OH-terminated α-cristobalite SiO2(101) with 4.9 single Si-OH groups per nm², band of the C-C stretch of CH bonded to two C and Hf (the lower in wavenumber of 2 such; 2 modes per cell) at the reacting site before the step O-Hf(C5H5)2Cl* + H2O → O-Hf(C5H5)2(OH)* + HCl (earlier: HfCp2Cl2 binds at O-H and loses Cl as HCl), A_cell = 1.6 nm² by rev-vdW-DF2 (remark: such values missed their lab check in r2SCAN+rVV10) → ω_harm (intensity-weighted mean) 1129 cm⁻¹